At the r2SCAN+SOC level, a neutral Zn vacancy in CaZnSn (space group F-43m) (24-atom cell, from the pure elements) shows a formation energy of 0.5 eV.
At the PET-MAD-S 1.6 (machine-learned potential) level, a neutral P vacancy defect (VP) in hexagonal ordered MoAs₀.₅P₀.₅ (space group P6̄m2) (36-atom supercell, referenced to the pure elements) shows a formation energy of 3.4 eV.